Calculated properties

Task: estimate the r2SCAN+rVV10 result for a (010)-oriented orthorhombic WAlO<sub>4</sub> surface (space group Cmmm, no. 65) (film thickness 6.6 Å).
Answer: surface energy σ 1.14 J/m^2

Q: What does DFT-PBEsol give for the (110) surface of V3Ni2 (space group I4/mmm) (3.5 Å film)?
A: The surface energy σ is 2.85 J/m^2.

Task: estimate the hybrid DFT (HSE06) result for the (110) surface of PuIn (space group P4/mmm) (8.8 Å film) (remark: doubtful: it includes the strain energy of another functional's geometry).
Answer: surface energy σ 0.64 J/m^2

Task: estimate the hybrid DFT (HSE06) result for a (010)-oriented orthorhombic ScAgSe<sub>2</sub> surface (space group P2<sub>1</sub>2<sub>1</sub>2<sub>1</sub>, no. 19) (film thickness 9.8 Å).
Answer: surface energy σ 0.46 J/m^2

Q: What does DFT (r2SCAN) give for a (001)-oriented orthorhombic Ti<sub>2</sub>ZnO surface (space group Cmcm, no. 63) (film thickness 8.2 Å)?
A: The surface energy σ is 1.53 J/m^2.

Q: What does DFT (r2SCAN) give for a (100)-oriented tetragonal CsRbOsO<sub>4</sub> surface (space group I-4, no. 82) (film thickness 13.2 Å)?
A: The surface energy σ is 0.17 J/m^2.

Q: What does PET-OMat-S (machine-learned potential) give for a (110)-oriented monoclinic V<sub>3</sub>Se<sub>4</sub> surface (space group C2/m, no. 12) (film thickness 6.4 Å) (remark: not the ground state)?
A: The surface energy σ is 0.67 J/m^2.

Task: estimate the hybrid DFT (HSE06) result for the (10-10) surface of LuPdAl (space group P-62m) (18.6 Å film) (remark: doubtful: it includes the strain energy of another functional's geometry).
Answer: surface energy σ 1.61 J/m^2

Q: What does DFT (r2SCAN) give for a (010)-oriented monoclinic La<sub>2</sub>YScO<sub>6</sub> surface (space group P2<sub>1</sub>/c, no. 14) (film thickness 11.8 Å)?
A: The surface energy σ is 1.15 J/m^2.

Q: What does DFT-PBEsol give for a (100)-oriented monoclinic CaLa<sub>2</sub>Ru surface (space group C2/m, no. 12) (film thickness 12.6 Å)?
A: The surface energy σ is 0.48 J/m^2.

Task: estimate the MACE-MPA-0 (machine-learned potential) result for a (10-11)-oriented rhombohedral Ni<sub>2</sub>AuSn<sub>2</sub>Sb<sub>2</sub> surface (space group R-3m, no. 166) (film thickness 11.0 Å).
Answer: surface energy σ 0.44 J/m^2

Q: What does r2SCAN+D3(BJ)+SOC give for a (010)-oriented monoclinic AgHg<sub>2</sub>InS<sub>4</sub> surface (space group Cm, no. 8) (film thickness 10.3 Å) (remark: doubtful: it includes the strain energy of another functional's geometry)?
A: The surface energy σ is 0.39 J/m^2.

Task: estimate the hybrid DFT (HSE06) result for a (11-20)-oriented hexagonal IrCo<sub>2</sub>Ni surface (space group P-6m2, no. 187) (film thickness 7.8 Å) (remark: doubtful: it includes the strain energy of another functional's geometry).
Answer: surface energy σ 1.99 J/m^2

Task: estimate the hybrid DFT (HSE06) result for a (110)-oriented tetragonal Y<sub>4</sub>ScCu<sub>5</sub> surface (space group P4/mmm, no. 123) (film thickness 4.8 Å) (remark: doubtful: it includes the strain energy of another functional's geometry).
Answer: surface energy σ 1.13 J/m^2

Task: estimate the DFT-PBEsol result for a (010)-oriented monoclinic RhZn<sub>2</sub>Ga surface (space group P2<sub>1</sub>/m, no. 11) (film thickness 8.3 Å).
Answer: surface energy σ 1.33 J/m^2

Task: estimate the SOGGA result for the (11-20) surface of NaCd4As3 (space group R-3m) (6.7 Å film) (remark: doubtful: it includes the strain energy of another functional's geometry).
Answer: surface energy σ 0.56 J/m^2

Q: What does DFT (LDA) give for a (10-10)-oriented surface of CsMgBr3 (caesium magnesium bromide) (space group P63/mmc, #194) (t_film = 19.6 Å) (remark: doubtful: it includes the strain energy of another functional's geometry)?
A: The surface energy σ is 0.12 J/m^2.

Task: estimate the PET-OMat-S (machine-learned potential) result for a (110)-oriented tetragonal ScTiPd<sub>2</sub> surface (space group P4/mmm, no. 123) (film thickness 4.5 Å).
Answer: surface energy σ 1.19 J/m^2

Task: estimate the MS-PBEl result for a (10-11)-oriented hexagonal CaMg<sub>3</sub> surface (space group P6<sub>3</sub>/mmc, no. 194) (film thickness 7.9 Å) (remark: doubtful: it includes the strain energy of another functional's geometry).
Answer: surface energy σ 0.62 J/m^2

Q: What does hybrid DFT (HSE06) give for a (110)-oriented tetragonal La<sub>5</sub>Ag<sub>3</sub> surface (space group P4/mmm, no. 123) (film thickness 8.0 Å) (remark: doubtful: it includes the strain energy of another functional's geometry)?
A: The surface energy σ is 0.71 J/m^2.

Q: What does DFT (r2SCAN) give for the (001) facet of valentinite (Sb<sub>2</sub>O<sub>3</sub>) (film thickness 8.1 Å)?
A: The surface energy σ is 0.80 J/m^2.

Q: What does hybrid DFT (HSE06) give for a (100)-oriented tetragonal Zr<sub>4</sub>NbN<sub>4</sub> surface (space group I4/m, no. 87) (film thickness 10.6 Å) (remark: doubtful: it includes the strain energy of another functional's geometry)?
A: The surface energy σ is 2.17 J/m^2.

Q: What does DFT-PBEsol give for the (100) surface of LaCoSb2 (space group P4/nmm) (8.7 Å film)?
A: The surface energy σ is 0.91 J/m^2.

Q: What does DFT-PBEsol give for a (11-20)-oriented rhombohedral NiCu<sub>4</sub>Al<sub>2</sub> surface (space group R3m, no. 160) (film thickness 6.6 Å)?
A: The surface energy σ is 1.60 J/m^2.